1. CuHgTeCl [Pbam, No. 55]: r2SCAN+rVV10 energy above the hull (EAH) 33 meV per atom, E_coh per atom 2.58 eV atom⁻¹, D_calc 6.72 g cm⁻³, spin-orbit-corrected formation energy per atom -0.405 eV atom⁻¹